DFT results

We ran r²SCAN+rVV10 on the reaction Si-H + H2O → Si-OH + H2 of one molecule with one Si-H bond in amorphous SiCN:H with a hydrogen content of 21 at.% (simulation cell Si46N32C26H28) (at one 1.49 Å bond picked as typical, with the attacked Si bonded to 1 H, 1 N and 2 C, and the leaving H to 1 Si, with the molecule beside it, before it reacts) (remark: the glass is a bond-switching model; other bonds change too) and found that its leaving-group distance d(Si–H_lg) at the attacked Si is 1.56 Å, its separation between the Si under attack and the incoming molecule's O is 3.59 Å, its O–H distance (O from the molecule, H the transferred atom) is 0.98 Å and its r(H···H) between the transferring and leaving atoms is 2.81 Å. When the reaction Si-H + NH3 → Si-NH2 + H2 of one molecule with one Si-H bond in amorphous SiCN:H with a hydrogen content of 39 at.% (simulation cell Si36N22C28H54) (at one 1.49 Å bond picked for a low transition state, with the attacked Si bonded to 1 H, 1 N and 2 C, and the leaving H to 1 Si, with the molecule beside it, before it reacts) is calculated with r²SCAN+rVV10 (remark: the glass is a bond-switching model), the leaving-group distance d(Si–H_lg) at the attacked Si is 1.50 Å, the separation between the Si under attack and the incoming molecule's N is 4.06 Å, the N–H distance (N from the molecule, H the transferred atom) is 1.02 Å and the r(H···H) between the transferring and leaving atoms is 2.29 Å. When the reaction Si-H + NH3 → Si-NH2 + H2 of one molecule with one Si-H bond in non-crystalline SiC hydrogenated to 42 at.% H (cell formula Si40C44H60) (at one 1.48 Å bond picked as typical, with the attacked Si bonded to 1 H, 1 C and 2 Si, and the leaving H to 1 Si, with the molecule beside it, before it reacts) is calculated with r²SCAN+rVV10 (remark: the glass is a bond-switching model), the leaving-group distance d(Si–H_lg) at the attacked Si is 1.49 Å, the separation between the Si under attack and the incoming molecule's N is 4.45 Å, the N–H distance (N from the molecule, H the transferred atom) is 1.02 Å and the r(H···H) between the transferring and leaving atoms is 3.37 Å. When the reaction Si-H + CH3OH → Si-OCH3 + H2 of one molecule with one Si-H bond in hydrogenated amorphous silicon nitride (SiN:H) with 20% H (modelled as Si44N62H26) (at one 1.47 Å bond picked as typical, with the attacked Si bonded to H at 1.47, N at 1.69, N at 1.70 and N at 1.71 Å, and the leaving H to 1 Si, with the molecule beside it, before it reacts) is calculated with r²SCAN+rVV10 (remark: the glass is a bond-switching model), the leaving-group distance d(Si–H_lg) at the attacked Si is 1.47 Å, the separation between the Si under attack and the incoming molecule's O is 5.22 Å, the O–H distance (O from the molecule, H the transferred atom) is 0.98 Å and the r(H···H) between the transferring and leaving atoms is 4.92 Å.